Calculated properties

Formula	Space group	System	Functional	Result
ZnCr2O4	I4_1/amd, no. 141	neutral native O interstitial, 28-atom host supercell, chemical potentials taken from the elemental phases	DFT (r2SCAN)	formation energy 2.43 eV
SnSi5C6	P31m, no. 157	-	SevenNet-l3i5 (machine-learned potential)	volume 11.2 Å³/atom